First-principles data

We ran r²SCAN on an O vacancy (charge 0) in amorphous phase of InGaZnO4 (270 K/ps quench) (remark: not checked against measurements; a learned potential made the glass; with the core hole its sign may differ; some sites may ionize in a larger cell; some sites aren't minima in HSE06; some sites include a lasting rearrangement of the glass) and found that its site-averaged initial-state chemical shift of the O 1s binding energy (mean for neighbouring O atoms up to 4 Å from the defect, relative to their own defect-free values, 32 defect sites) is 0.02 eV, its defect-induced change in the average initial-state 1s binding energy of the same oxygen atoms within 4 Å of the defect (minimum across 32 sites) is -0.35 eV, its initial-state ΔE_B(O 1s) (mean for the defect's O neighbors within 4 Å, referenced to the same atoms in the defect-free cell, highest of 32 sites) is 0.28 eV and its site-to-site 1σ variation in the initial-state O 1s CLS for 32 sites, each an average over O within 4 Å of the defect, relative to the same atoms without the defect is 0.13 eV.
We ran r²SCAN on an O atom (of a hydroxyl; neighbours In at 2.19 Å (which has 5 O), In at 2.21 Å (6 O); H at 0.972 Å; 0.97 Å from the defect) at interstitial H (charge +1; as a hydroxyl; nearest metals In at 2.4 Å, In at 2.6 Å, Ga at 2.8 Å, In at 2.8 Å and In at 3.0 Å) in amorphous In-Ga oxide (In:Ga = 3:1) (remark: not checked against measurements; a learned potential made the glass; includes a lasting rearrangement of the glass; without the cell's charged background, about 0.2 eV higher per unit of positive charge; with the core hole its sign may differ) and found that its ΔE_B(O 1s, initial state) with respect to the pristine-film O average is 0.63 eV and its O 1s binding energy shift without final-state effects, relative to the same atom in the absence of the defect is 1.18 eV.
When an O atom (bonded to 3 Ga; 2.94 Å from the defect) at an O vacancy (charge 0; the missing O was bonded to 3 Ga; nearest metals Ga at 2.2 Å, Ga at 2.3 Å, Ga at 2.3 Å, Zn at 2.8 Å and Ga at 3.1 Å) in amorphous In-Ga-Zn oxide (In:Ga:Zn = 1:4:1) is calculated with r²SCAN (remark: not checked against measurements; a learned potential made the glass; includes a lasting rearrangement of the glass; with the core hole its sign may differ), the ΔE_B(O 1s, initial state) with respect to the pristine-film O average is 0.11 eV and the O 1s binding energy shift without final-state effects, relative to the same atom in the absence of the defect is -0.02 eV.
When an O atom (bonded to 1 In and 2 Ga; 2.75 Å from the defect) at an O vacancy holding one H (charge -1; as H on metal; the missing O was bonded to 2 In and 2 Ga; nearest metals Ga at 1.8 Å, In at 2.4 Å, Ga at 2.5 Å, In at 3.1 Å and In at 3.3 Å) in amorphous In-Ga-Zn oxide (In:Ga:Zn = 2:3:1) is calculated with r²SCAN (remark: not checked against measurements; a learned potential made the glass; it may ionize in a larger cell; metals trap two of the electrons, and in HSE06 such forms are almost never as stable as charge +1; without the cell's charged background, about 0.2 eV higher per unit of positive charge; with the core hole its sign may differ), the ΔE_B(O 1s, initial state) with respect to the pristine-film O average is 0.22 eV and the O 1s binding energy shift without final-state effects, relative to the same atom in the absence of the defect is 0.33 eV.
When an O atom (bonded to 2 Ga and 1 Zn; 2.42 Å from the defect) at interstitial H (charge -1; as H on metal; nearest metals Zn at 1.7 Å, Ga at 1.9 Å, Ga at 2.8 Å, In at 2.8 Å and Zn at 2.9 Å) in amorphous In-Ga-Zn-O (In:Ga:Zn = 1:3:6) is calculated with r²SCAN (remark: not checked against measurements; a learned potential made the glass; usually not the lowest form at this charge; without the cell's charged background, about 0.2 eV higher per unit of positive charge; with the core hole its sign may differ), the ΔE_B(O 1s, initial state) with respect to the pristine-film O average is 0.13 eV and the O 1s binding energy shift without final-state effects, relative to the same atom in the absence of the defect is -0.29 eV.
We ran r²SCAN on an O atom (bonded to 2 Ga and 1 Zn; to 2 Ga and 2 Zn without the defect; 3.00 Å from the defect) at interstitial H (charge -1; as H on metal; nearest metals Zn at 1.6 Å, Zn at 2.0 Å, Zn at 2.4 Å, Ga at 2.5 Å and Ga at 2.9 Å) in amorphous oxide of Ga and Zn in the atomic ratio 1:2 (remark: not checked against measurements; a learned potential made the glass; usually not the lowest form at this charge; includes a lasting rearrangement of the glass; without the cell's charged background, about 0.2 eV higher per unit of positive charge; with the core hole its sign may differ) and found that its ΔE_B(O 1s, initial state) with respect to the pristine-film O average is -0.15 eV and its O 1s binding energy shift without final-state effects, relative to the same atom in the absence of the defect is -0.24 eV.
When an O atom (bonded to 3 In and 1 Ga; 3.16 Å from the defect) at an O vacancy holding two H (charge +2; as one H on metal and a hydroxyl; the missing O was bonded to 2 In and 1 Ga; nearest metals Ga at 1.9 Å, In at 2.2 Å, In at 2.2 Å, In at 3.4 Å and In at 3.7 Å) in amorphous In-Ga oxide (In:Ga = 2:1) is calculated with r²SCAN (remark: not checked against measurements; a learned potential made the glass; without the cell's charged background, about 0.2 eV higher per unit of positive charge; with the core hole its sign may differ), the ΔE_B(O 1s, initial state) with respect to the pristine-film O average is 0.09 eV and the O 1s binding energy shift without final-state effects, relative to the same atom in the absence of the defect is 0.09 eV.
When an O atom (bonded to 1 In and 2 Ga; 3.52 Å from the defect) at interstitial H (charge -1; as H on metal; nearest metals Ga at 1.5 Å, Ga at 2.5 Å, Ga at 3.0 Å, Ga at 3.1 Å and Ga at 3.3 Å) in amorphous oxide of In and Ga in the atomic ratio 1:2 is calculated with r²SCAN (remark: not checked against measurements; a learned potential made the glass; usually not the lowest form at this charge; without the cell's charged background, about 0.2 eV higher per unit of positive charge; with the core hole its sign may differ), the ΔE_B(O 1s, initial state) with respect to the pristine-film O average is -0.35 eV and the O 1s binding energy shift without final-state effects, relative to the same atom in the absence of the defect is -0.02 eV.
We ran r²SCAN on an O atom (bonded to 3 Ga; 3.79 Å from the defect) at interstitial H (charge -1; as a hydroxyl; nearest metals Zn at 2.3 Å, Zn at 2.4 Å, Ga at 2.6 Å, Zn at 2.8 Å and Ga at 3.1 Å) in amorphous In-Ga-Zn-O (In:Ga:Zn = 1:2:1) (remark: not checked against measurements; a learned potential made the glass; metals trap two of the electrons, and in HSE06 such forms are almost never as stable as charge +1; without the cell's charged background, about 0.2 eV higher per unit of positive charge; with the core hole its sign may differ) and found that its ΔE_B(O 1s, initial state) with respect to the pristine-film O average is 0.13 eV and its O 1s binding energy shift without final-state effects, relative to the same atom in the absence of the defect is -0.15 eV.
When an O atom (bonded to 2 Ga and 1 Zn; to 2 Ga and 2 Zn without the defect; 2.78 Å from the defect) at an O vacancy (charge +2; the missing O was bonded to 2 Ga and 1 Zn; nearest metals Zn at 2.3 Å, Ga at 2.9 Å, Ga at 2.9 Å, Zn at 3.0 Å and Zn at 3.2 Å) in amorphous Ga-Zn oxide (Ga:Zn = 1:5) is calculated with r²SCAN (remark: not checked against measurements; a learned potential made the glass; includes a lasting rearrangement of the glass; without the cell's charged background, about 0.2 eV higher per unit of positive charge; with the core hole its sign may differ), the ΔE_B(O 1s, initial state) with respect to the pristine-film O average is 0.52 eV and the O 1s binding energy shift without final-state effects, relative to the same atom in the absence of the defect is 0.05 eV.
We ran r²SCAN on an O atom (bonded to 1 In and 2 Ga; 2.71 Å from the defect) at an O vacancy with one H 2.7 Å away (charge -1; as H on metal; the missing O was bonded to 1 In, 1 Ga and 1 Zn; the metals nearest to the vacant site are Zn at 1.8 Å, In at 1.8 Å, In at 2.8 Å, In at 2.9 Å and Ga at 3.1 Å) in amorphous In-Ga-Zn oxide (In:Ga:Zn = 4:2:3) (remark: not checked against measurements; a learned potential made the glass; metals trap two of the electrons, and in HSE06 such forms are almost never as stable as charge +1; without the cell's charged background, about 0.2 eV higher per unit of positive charge; with the core hole its sign may differ) and found that its ΔE_B(O 1s, initial state) with respect to the pristine-film O average is -0.23 eV and its O 1s binding energy shift without final-state effects, relative to the same atom in the absence of the defect is -0.33 eV.
We ran r²SCAN on an O atom (bonded to 2 In and 2 Zn; 3.87 Å from the defect) at an O vacancy holding one H (charge +1; as H on metal; the missing O was bonded to 3 In and 2 Zn; nearest metals Zn at 1.9 Å, In at 2.1 Å, In at 2.5 Å, In at 2.7 Å and Zn at 2.7 Å) in amorphous oxide of In and Zn in the atomic ratio 1:2 (remark: not checked against measurements; a learned potential made the glass; without the cell's charged background, about 0.2 eV higher per unit of positive charge; with the core hole its sign may differ) and found that its ΔE_B(O 1s, initial state) with respect to the pristine-film O average is 0.12 eV and its O 1s binding energy shift without final-state effects, relative to the same atom in the absence of the defect is 0.46 eV.
We ran r²SCAN on an O atom (bonded to 1 Ga and 3 Zn; 3.24 Å from the defect) at interstitial H (charge +1; as a hydroxyl; nearest metals Ga at 2.4 Å, Ga at 2.5 Å, Zn at 2.8 Å, Zn at 2.8 Å and Ga at 3.0 Å) in amorphous oxide of Ga and Zn in the atomic ratio 1:1 (remark: not checked against measurements; a learned potential made the glass; without the cell's charged background, about 0.2 eV higher per unit of positive charge; with the core hole its sign may differ) and found that its ΔE_B(O 1s, initial state) with respect to the pristine-film O average is 0.35 eV and its O 1s binding energy shift without final-state effects, relative to the same atom in the absence of the defect is 0.11 eV.
We ran r²SCAN on an O atom (bonded to 2 In and 1 Ga; 2.71 Å from the defect) at an O vacancy holding two H (charge +2; as one H on metal and a hydroxyl; the missing O was bonded to 4 In; nearest metals In at 2.1 Å, In at 2.3 Å, In at 2.5 Å, In at 2.6 Å and Ga at 3.3 Å) in amorphous In-Ga-Zn-O (In:Ga:Zn = 4:1:1) (remark: not checked against measurements; a learned potential made the glass; without the cell's charged background, about 0.2 eV higher per unit of positive charge; with the core hole its sign may differ) and found that its ΔE_B(O 1s, initial state) with respect to the pristine-film O average is 0.53 eV and its O 1s binding energy shift without final-state effects, relative to the same atom in the absence of the defect is 0.18 eV.
When an O atom (bonded to 3 In and 1 Zn; 3.99 Å from the defect) at an O vacancy holding one H (charge +1; as H on metal; the missing O was bonded to 3 In and 1 Zn; nearest metals In at 1.9 Å, In at 2.3 Å, In at 2.3 Å, Zn at 2.7 Å and In at 3.3 Å) in amorphous oxide of In and Zn in the atomic ratio 2:1 is calculated with r²SCAN (remark: not checked against measurements; a learned potential made the glass; without the cell's charged background, about 0.2 eV higher per unit of positive charge; with the core hole its sign may differ), the ΔE_B(O 1s, initial state) with respect to the pristine-film O average is 0.17 eV and the O 1s binding energy shift without final-state effects, relative to the same atom in the absence of the defect is -0.07 eV.
When an O atom (bonded to 1 In and 2 Ga; 2.85 Å from the defect) at an O vacancy holding one H (charge -1; as H on metal; the missing O was bonded to 1 In and 2 Ga; nearest metals Ga at 1.4 Å, Ga at 1.6 Å, In at 2.4 Å, Ga at 2.9 Å and Ga at 3.4 Å) in amorphous oxide of In and Ga in the atomic ratio 1:5 is calculated with r²SCAN (remark: not checked against measurements; a learned potential made the glass; metals trap two of the electrons, and in HSE06 such forms are almost never as stable as charge +1; without the cell's charged background, about 0.2 eV higher per unit of positive charge; with the core hole its sign may differ), the ΔE_B(O 1s, initial state) with respect to the pristine-film O average is -0.79 eV and the O 1s binding energy shift without final-state effects, relative to the same atom in the absence of the defect is -0.34 eV.
When an O atom (bonded to 3 In; to 3 In and 1 Zn without the defect; 3.95 Å from the defect) at an O vacancy (charge +2; the missing O was bonded to 3 In; nearest metals In at 2.3 Å, In at 2.4 Å, In at 2.5 Å, Zn at 3.2 Å and In at 3.4 Å) in amorphous In-Ga-Zn-O (In:Ga:Zn = 2:1:2) is calculated with r²SCAN (remark: not checked against measurements; a learned potential made the glass; includes a lasting rearrangement of the glass; without the cell's charged background, about 0.2 eV higher per unit of positive charge; with the core hole its sign may differ), the ΔE_B(O 1s, initial state) with respect to the pristine-film O average is -0.19 eV and the O 1s binding energy shift without final-state effects, relative to the same atom in the absence of the defect is 0.07 eV.
When an O atom (of a hydroxyl; neighbours In at 2.13 Å (which has 5 O), In at 2.16 Å (5 O); H at 0.983 Å; 0.98 Å from the defect) at interstitial H (charge -1; as a hydroxyl; nearest metals In at 2.4 Å, In at 2.7 Å, In at 2.7 Å, In at 3.0 Å and Ga at 3.2 Å) in amorphous In-Ga-Zn-O (In:Ga:Zn = 3:1:1) is calculated with r²SCAN (remark: not checked against measurements; a learned potential made the glass; the structure isn't a minimum in HSE06; it may ionize in a larger cell; metals trap two of the electrons, and in HSE06 such forms are almost never as stable as charge +1; without the cell's charged background, about 0.2 eV higher per unit of positive charge; with the core hole its sign may differ), the ΔE_B(O 1s, initial state) with respect to the pristine-film O average is 0.74 eV and the O 1s binding energy shift without final-state effects, relative to the same atom in the absence of the defect is 1.05 eV.
When an O atom (bonded to 2 In and 2 Zn; 2.29 Å from the defect) at an O vacancy with one H 3.6 Å away (charge -1; as H on metal; the missing O was bonded to 2 In and 2 Zn; the metals nearest to the vacant site are In at 1.8 Å, In at 2.1 Å, Zn at 2.3 Å, Zn at 2.4 Å and In at 3.5 Å) in amorphous In-Ga-Zn-O (In:Ga:Zn = 1:1:4) is calculated with r²SCAN (remark: not checked against measurements; a learned potential made the glass; it may ionize in a larger cell; metals trap two of the electrons, and in HSE06 such forms are almost never as stable as charge +1; without the cell's charged background, about 0.2 eV higher per unit of positive charge; with the core hole its sign may differ), the ΔE_B(O 1s, initial state) with respect to the pristine-film O average is -0.58 eV and the O 1s binding energy shift without final-state effects, relative to the same atom in the absence of the defect is -0.24 eV.
We ran r²SCAN on an O atom (bonded to 1 In and 2 Ga; 2.60 Å from the defect) at an O vacancy with one H 2.1 Å away (charge -1; as H on metal; the missing O was bonded to 2 In and 1 Ga; the metals nearest to the vacant site are Ga at 1.6 Å, In at 2.0 Å, In at 2.2 Å, In at 3.7 Å and Ga at 3.7 Å) in amorphous In-Ga oxide (In:Ga = 1:1) (remark: not checked against measurements; a learned potential made the glass; it may ionize in a larger cell; metals trap two of the electrons, and in HSE06 such forms are almost never as stable as charge +1; without the cell's charged background, about 0.2 eV higher per unit of positive charge; with the core hole its sign may differ) and found that its ΔE_B(O 1s, initial state) with respect to the pristine-film O average is 0.05 eV and its O 1s binding energy shift without final-state effects, relative to the same atom in the absence of the defect is -0.14 eV.
We ran r²SCAN on an O atom (bonded to 1 In and 3 Zn; 3.48 Å from the defect) at an O vacancy with one H 3.0 Å away (charge -1; as H on metal; the missing O was bonded to 1 In and 3 Zn; the metals nearest to the vacant site are Zn at 1.4 Å, Zn at 1.5 Å, In at 2.1 Å, Zn at 2.5 Å and Zn at 3.2 Å) in amorphous In-Zn oxide (In:Zn = 1:3) (remark: not checked against measurements; a learned potential made the glass; it may ionize in a larger cell; metals trap two of the electrons, and in HSE06 such forms are almost never as stable as charge +1; without the cell's charged background, about 0.2 eV higher per unit of positive charge; with the core hole its sign may differ) and found that its ΔE_B(O 1s, initial state) with respect to the pristine-film O average is 0.01 eV and its O 1s binding energy shift without final-state effects, relative to the same atom in the absence of the defect is -0.15 eV.
We ran r²SCAN on an O atom (bonded to 4 In; 3.59 Å from the defect) at interstitial H (charge +1; as a hydroxyl; nearest metals In at 2.4 Å, In at 2.4 Å, In at 2.5 Å, In at 2.7 Å and In at 3.5 Å) in amorphous In2O3 (remark: not checked against measurements; a learned potential made the glass; the structure isn't a minimum in HSE06; without the cell's charged background, about 0.2 eV higher per unit of positive charge; with the core hole its sign may differ) and found that its ΔE_B(O 1s, initial state) with respect to the pristine-film O average is 0.33 eV and its O 1s binding energy shift without final-state effects, relative to the same atom in the absence of the defect is 0.25 eV.
When an O atom (bonded to 3 In; 3.59 Å from the defect) at two interstitial H from a split H2 (charge 0; as one H on metal and a hydroxyl; the metals nearest to either H are In at 1.7 Å, Zn at 2.5 Å, Ga at 2.6 Å, In at 2.6 Å and Ga at 3.0 Å) in amorphous In-Ga-Zn-O (In:Ga:Zn = 2:1:1) is calculated with r²SCAN (remark: not checked against measurements; a learned potential made the glass; the structure isn't a minimum in HSE06; with the core hole its sign may differ), the ΔE_B(O 1s, initial state) with respect to the pristine-film O average is -0.63 eV and the O 1s binding energy shift without final-state effects, relative to the same atom in the absence of the defect is 0.04 eV.
When an O atom (bonded to 3 Ga; 3.43 Å from the defect) at an O vacancy with one H 2.6 Å away (charge -1; as H on metal; the missing O was bonded to 4 Ga; the metals nearest to the vacant site are Ga at 1.5 Å, Ga at 1.8 Å, Ga at 2.3 Å, Ga at 2.3 Å and Ga at 3.3 Å) in amorphous Ga2O3 is calculated with r²SCAN (remark: not checked against measurements; a learned potential made the glass; metals trap two of the electrons; without the cell's charged background, about 0.2 eV higher per unit of positive charge; with the core hole its sign may differ), the ΔE_B(O 1s, initial state) with respect to the pristine-film O average is -0.23 eV and the O 1s binding energy shift without final-state effects, relative to the same atom in the absence of the defect is 0.05 eV.